* interstitial O in a-InGaZnO$_{4}$ at a reduced density of 5.24 g/cm³, at a site where it rests at charge 0 as a peroxide ion, with O bonded to Ga at 1.93 Å, In at 2.14 Å, and O bonded to In at 2.24 Å, Zn at 2.31 Å, In at 2.31 Å: HISS (remark: a learned potential made the glass; not checked against measurements, and a related check on crystals missed; one site in one model) charge-state transition level (0/2−) under the CBM 1.08 eV, charge-state transition level (0/2−) referenced to the VBM 2.20 eV